Simulation summary

PET-MAD-S 1.6 (machine-learned potential) predicts that TaNbSi in Fmmm, orthorhombic has a bulk modulus of 172 GPa.
DFT (r2SCAN) gives BaMgPb in P4/nmm, tetragonal a bulk modulus of 31 GPa.
SevenNet-0 (machine-learned potential) gives Pb2Sn2TeS3 in P4/mmm a bulk modulus of 47 GPa.
DFT (r2SCAN) gives RbNaCd2Bi2 in P4mm, tetragonal a bulk modulus of 17 GPa.
Stillinger-Weber (force field) gives ZnHg2Se2Te in P1, triclinic a bulk modulus of 55 GPa.
PET-OMat-S (machine-learned potential) gives Ba5Cd6 in P-6m2, hexagonal a bulk modulus of 19 GPa.
EAM (force field) predicts that CoNi3Pt4 in I4/mmm has a bulk modulus of 219 GPa.
DFT (r2SCAN) predicts that TiAg4 in Immm, orthorhombic has a bulk modulus of 114 GPa.
PET-OMAD-S (machine-learned potential) predicts that ZnCd5S5Se in P2, monoclinic has a bulk modulus of 61 GPa.
DFT-PBEsol gives Mg4Pt5Cu in P4/mmm, tetragonal a bulk modulus of 150 GPa.
DFT (LDA) predicts that Sc2CuAl in P4/mmm has a bulk modulus of 95 GPa.
DFT-PBEsol predicts that Ni8Ga2Sb in C2/m, monoclinic has a bulk modulus of 193 GPa.
SevenNet-0+D3(BJ) (machine-learned potential) gives SrAl2O4 in C2, monoclinic a bulk modulus of 77 GPa.
MACE-MPA-0 (machine-learned potential) gives Ba2Ti2PN3 in Imma, orthorhombic a bulk modulus of 71 GPa.
DFT-PBEsol gives SrPd4Si4 in I4/m, tetragonal a bulk modulus of 121 GPa.
DFT-PBEsol gives Cs3H2F in Immm, orthorhombic a bulk modulus of 14 GPa.
MACE-MPA-0+D3(BJ) (machine-learned potential) predicts that AlGa4NP4 in P1, triclinic has a bulk modulus of 93 GPa.
PET-MAD-S 1.6+D3(BJ) (machine-learned potential) predicts that Po3Bi2 in R-3m, rhombohedral has a bulk modulus of 39 GPa.
PET-MAD-S 1.6 (machine-learned potential) predicts that Rb4BeP2 in R-3m, rhombohedral has a bulk modulus of 17 GPa.
DFT-PBEsol gives CaAg2Zn2 in I4/mmm, tetragonal a bulk modulus of 68 GPa.
EAM (force field) predicts that Pd4Au5 in Immm, orthorhombic has a bulk modulus of 176 GPa.
MACE-MPA-0 (machine-learned potential) gives Fe3Pt6Mn2Ni in C2/m, monoclinic (remark: not the ground state) a bulk modulus of 190 GPa.
DFT-PBEsol gives Mg3RhZn8 in R3m a bulk modulus of 94 GPa.
MACE-MPA-0 (machine-learned potential) gives MgCu2SiTeS3 in Pmn21, orthorhombic a bulk modulus of 59 GPa.
PET-OMat-S (machine-learned potential) gives Ti3Co3RuAl in C2221, orthorhombic a bulk modulus of 171 GPa.
DFT (r2SCAN) gives ScAlN2 in Pmc21, orthorhombic (remark: doubtful: it relaxed to a cell whose proportions differ from the given one's by over 8%) a bulk modulus of 159 GPa.
Stillinger-Weber (force field) gives Zn3Se2Te in I-4m2, tetragonal a bulk modulus of 74 GPa.
hybrid DFT (HSE06) predicts that MoCu2Ru2Ni3 in Pmm2, orthorhombic has a bulk modulus of 222 GPa.
DFT-PBEsol gives Hf2Pt12AlGa in I4/mmm, tetragonal a bulk modulus of 252 GPa.
GAM predicts that Rb2NiH4 in I4/mmm, tetragonal has a bulk modulus of 14 GPa.
DFT-PBEsol predicts that Al8P5BiAs2 in Pm has a bulk modulus of 75 GPa.
PET-OMat-S (machine-learned potential) predicts that Ti2Co2NiSi4 in P-3m1, trigonal has a bulk modulus of 153 GPa.